[HISS] O vacancy with added H and F near the interface of Si4O5N2 on Si(001), d_int = 0.3 Å (in a-Si4O5N2, from interface #1) (remark: one site in one model; its depth differs with its charge; not checked against measurements): binding energy (positive if bound) relative to a free H atom and a free F atom (charge 0 before and after) = 7.99 eV, binding energy (positive if bound) relative to a free H atom and a free F atom (Fermi level at the VBM of Si) = 7.99 eV, binding energy (positive if bound) relative to a free H atom and a free F atom (Fermi level at mid-gap of Si) = 7.99 eV, binding energy (positive if bound) relative to a free H atom and a free F atom (Fermi level at the CBM of Si) = 7.99 eV